## SnIn6Br8 (R-3), Cd incorporated on the In sublattice
r²SCAN+rVV10, against HSE06's band edges results
defect's deepest level, from the nearer band edge: 1.20 eV
defect's donor level, below the conduction-band bottom: 1.20 eV
dopant acceptor level above the valence-band top: 1.60 eV

## Fe2Rh5Ge (Pbam)
r²SCAN results
magnetic moment: 1.25 μB per atom

## Ti5Fe11O24 (P1)
r²SCAN+U results
formation energy: -2.24 eV per atom

## Nb8SnTi7La8Ba12O60 (P3m1)
HSE results
calculated band gap: 4.12 eV